tetragonal TaRhNi2 (space group P4/mmm, no. 123) was studied in PET-OMAD-S (machine-learned potential), where its elastic stiffness coefficient c44 equals 135.5 GPa, its Voigt-Reuss-Hill Poisson ratio ν_VRH equals 0.294, its longitudinal sound velocity v_l (polycrystalline) equals 5.368 km s⁻¹, its polycrystalline shear wave velocity equals 2.899 km s⁻¹ and its Debye temperature from elastic wave velocities equals 412.6 K.

PtZn2Ge (space group P63/mmc) was studied in PET-OMat-S (machine-learned potential), where its elastic stiffness coefficient c44 equals 18.77 GPa, its Voigt-Reuss-Hill Poisson ratio ν_VRH equals 0.410, its longitudinal sound velocity v_l (polycrystalline) equals 3.685 km s⁻¹, its polycrystalline shear wave velocity equals 1.438 km s⁻¹ and its Debye temperature from elastic wave velocities equals 190.6 K.

CaLaRh2 (space group P4/mmm) was studied in PBEsol, where its elastic stiffness coefficient c44 equals 14.92 GPa, its free-carrier plasma energy averaged over all directions equals 4.684 eV, its free-carrier plasma energy in the ab plane equals 4.470 eV, its unscreened plasma frequency along c equals 5.084 eV, its directionally averaged resistivity–mean free path product equals 12.70 10⁻¹⁶ Ω m² and its product of resistivity and electron mean free path in the ab plane equals 12.49 10⁻¹⁶ Ω m².

Within PET-MAD-S 1.6 (machine-learned potential), hexagonal Nb4AlC2P (space group P-6m2, no. 187) is found to have an elastic stiffness coefficient c44 of 159.5 GPa, a Voigt-Reuss-Hill Poisson ratio ν_VRH of 0.233, a longitudinal sound velocity v_l (polycrystalline) of 7.277 km s⁻¹, a polycrystalline shear wave velocity of 4.295 km s⁻¹ and a Debye temperature from elastic wave velocities of 585.6 K.

hexagonal Zr3IrNi2Zn3 (space group P-62m, no. 189) was studied in MACE-MPA-0 (machine-learned potential), where its elastic stiffness coefficient c44 equals 64.19 GPa, its Voigt-Reuss-Hill Poisson ratio ν_VRH equals 0.350, its longitudinal sound velocity v_l (polycrystalline) equals 4.733 km s⁻¹, its polycrystalline shear wave velocity equals 2.271 km s⁻¹ and its Debye temperature from elastic wave velocities equals 299.4 K.

cubic ZrPdCuSn (space group F-43m, no. 216) was studied in HSE12s, where its elastic stiffness coefficient c44 equals 70.38 GPa and its Voigt-Reuss-Hill Poisson ratio ν_VRH equals 0.372.

YCu2Al (space group R-3m) was studied in PET-MAD-S 1.6 (machine-learned potential), where its elastic stiffness coefficient c44 equals 44.75 GPa, its Voigt-Reuss-Hill Poisson ratio ν_VRH equals 0.263, its longitudinal sound velocity v_l (polycrystalline) equals 4.865 km s⁻¹, its polycrystalline shear wave velocity equals 2.761 km s⁻¹ and its Debye temperature from elastic wave velocities equals 351.7 K.

tetragonal ordered InP0.2As0.8 (space group I-4m2, no. 119) was studied in SOGGA11, where its elastic stiffness coefficient c44 equals 25.92 GPa, its Voigt-Reuss-Hill Poisson ratio ν_VRH equals 0.349, its calculated Vickers hardness (empirical relation) equals 2.874 GPa, its longitudinal sound velocity v_l (polycrystalline) equals 3.941 km s⁻¹, its polycrystalline shear wave velocity equals 1.897 km s⁻¹ and its Debye temperature from elastic wave velocities equals 208.1 K.

cubic ZrRuAl2 (space group F-43m, no. 216) was studied in PBEsol, where its elastic stiffness coefficient c44 equals 94.95 GPa and its Voigt-Reuss-Hill Poisson ratio ν_VRH equals 0.381.

Within PET-OMAD-S (machine-learned potential), TiRhSi (space group P63/mmc) is found to have an elastic stiffness coefficient c44 of 13.71 GPa, a Voigt-Reuss-Hill Poisson ratio ν_VRH of 0.406, a longitudinal sound velocity v_l (polycrystalline) of 5.734 km s⁻¹, a polycrystalline shear wave velocity of 2.277 km s⁻¹ and a Debye temperature from elastic wave velocities of 320.8 K.

Within PET-OMat-S (machine-learned potential), tetragonal Zr2VC3 (space group P4/mmm, no. 123) is found to have an elastic stiffness coefficient c44 of 144.9 GPa, a Voigt-Reuss-Hill Poisson ratio ν_VRH of 0.213, a longitudinal sound velocity v_l (polycrystalline) of 8.325 km s⁻¹, a polycrystalline shear wave velocity of 5.025 km s⁻¹ and a Debye temperature from elastic wave velocities of 726.5 K.

Within SevenNet-0 (machine-learned potential), trigonal Hf2Ti3N4 (space group P-3m1, no. 164) is found to have an elastic stiffness coefficient c44 of 74.88 GPa, a Voigt-Reuss-Hill Poisson ratio ν_VRH of 0.314, a longitudinal sound velocity v_l (polycrystalline) of 5.772 km s⁻¹, a polycrystalline shear wave velocity of 3.007 km s⁻¹ and a Debye temperature from elastic wave velocities of 444.2 K.

Within PET-OMat-S+D3(BJ) (machine-learned potential), K2SiH6 (space group P-3m1) is found to have an elastic stiffness coefficient c44 of 14.24 GPa, a Voigt-Reuss-Hill Poisson ratio ν_VRH of 0.225, a longitudinal sound velocity v_l (polycrystalline) of 5.103 km s⁻¹, a polycrystalline shear wave velocity of 3.039 km s⁻¹ and a Debye temperature from elastic wave velocities of 440.7 K.

Within MACE-MPA-0 (machine-learned potential), tetragonal MgZn4STe4 (space group I-4, no. 82) is found to have an elastic stiffness coefficient c44 of 27.34 GPa, a Voigt-Reuss-Hill Poisson ratio ν_VRH of 0.312, a longitudinal sound velocity v_l (polycrystalline) of 3.858 km s⁻¹, a polycrystalline shear wave velocity of 2.015 km s⁻¹ and a Debye temperature from elastic wave velocities of 219.7 K.

Within SevenNet-l3i5 (machine-learned potential), tetragonal LiZn2GaO4 (space group I-42m, no. 121) is found to have an elastic stiffness coefficient c44 of 67.73 GPa, a Voigt-Reuss-Hill Poisson ratio ν_VRH of 0.330, a longitudinal sound velocity v_l (polycrystalline) of 5.843 km s⁻¹, a polycrystalline shear wave velocity of 2.946 km s⁻¹ and a Debye temperature from elastic wave velocities of 431.5 K.

cubic OsPdBi (space group F-43m, no. 216) was studied in HSE06, where its elastic stiffness coefficient c44 equals 43.22 GPa, its Voigt-Reuss-Hill Poisson ratio ν_VRH equals 0.392, its longitudinal sound velocity v_l (polycrystalline) equals 3.805 km s⁻¹, its polycrystalline shear wave velocity equals 1.603 km s⁻¹ and its Debye temperature from elastic wave velocities equals 199.2 K.

tetragonal SrRuIrAs2 (space group I-4m2, no. 119) was studied in PET-OMAD-S (machine-learned potential), where its elastic stiffness coefficient c44 equals 17.19 GPa, its Voigt-Reuss-Hill Poisson ratio ν_VRH equals 0.314, its longitudinal sound velocity v_l (polycrystalline) equals 3.695 km s⁻¹, its polycrystalline shear wave velocity equals 1.925 km s⁻¹ and its Debye temperature from elastic wave velocities equals 238.0 K.

Within MACE-MPA-0 (machine-learned potential), TiRuRh2 (space group P4/mmm) is found to have an elastic stiffness coefficient c44 of 135.1 GPa, a Voigt-Reuss-Hill Poisson ratio ν_VRH of 0.298, a longitudinal sound velocity v_l (polycrystalline) of 5.995 km s⁻¹, a polycrystalline shear wave velocity of 3.213 km s⁻¹ and a Debye temperature from elastic wave velocities of 439.5 K.

Within PET-OMat-S (machine-learned potential), LiNbSeO6 (space group R3) is found to have an elastic stiffness coefficient c44 of 120.0 GPa, a Voigt-Reuss-Hill Poisson ratio ν_VRH of 0.185, a longitudinal sound velocity v_l (polycrystalline) of 7.324 km s⁻¹, a polycrystalline shear wave velocity of 4.555 km s⁻¹ and a Debye temperature from elastic wave velocities of 674.7 K.

PdRhIn2 (space group Fm-3m) was studied in PBEsol, where its elastic stiffness coefficient c44 equals 73.69 GPa and its Voigt-Reuss-Hill Poisson ratio ν_VRH equals 0.415.

rhombohedral KGeBi (space group R3m, no. 160) was studied in SG4, where its elastic stiffness coefficient c44 equals 13.05 GPa, its Voigt-Reuss-Hill Poisson ratio ν_VRH equals 0.247, its longitudinal sound velocity v_l (polycrystalline) equals 2.919 km s⁻¹, its polycrystalline shear wave velocity equals 1.692 km s⁻¹ and its Debye temperature from elastic wave velocities equals 173.6 K.

Within MACE-MPA-0 (machine-learned potential), rhombohedral Ta4Re (space group R-3m, no. 166) is found to have an elastic stiffness coefficient c44 of 95.06 GPa, a Voigt-Reuss-Hill Poisson ratio ν_VRH of 0.360, a longitudinal sound velocity v_l (polycrystalline) of 4.764 km s⁻¹, a polycrystalline shear wave velocity of 2.231 km s⁻¹ and a Debye temperature from elastic wave velocities of 289.0 K.

Within SevenNet-0+D3(BJ) (machine-learned potential), tetragonal RbNaCdS2 (space group I-4m2, no. 119) is found to have an elastic stiffness coefficient c44 of 4.87 GPa and a Voigt-Reuss-Hill Poisson ratio ν_VRH of 0.335.

Within MACE-MPA-0+D3(BJ) (machine-learned potential), BaIrAsO6 (space group P312) is found to have an elastic stiffness coefficient c44 of 35.95 GPa, a Voigt-Reuss-Hill Poisson ratio ν_VRH of 0.338, a longitudinal sound velocity v_l (polycrystalline) of 4.766 km s⁻¹, a polycrystalline shear wave velocity of 2.356 km s⁻¹ and a Debye temperature from elastic wave velocities of 321.2 K.